Computed values

crystal	space group	system	theory	relative change in shear-plane spacing at 1.4% shear strain [%]	relative change in shear-plane spacing at 2.4% shear strain [%]	relative change in shear-plane spacing at 3% shear strain [%]	relative change in shear-plane spacing at 3.5% shear strain [%]	relative change in shear-plane spacing at 3.9% shear strain [%]
GeTe	R3m	polar rhombohedral structure, in shear on (01-1-1) along [10-11], other stresses relaxed	r²SCAN	-0.3	-0.5	-0.5	-0.6	-0.6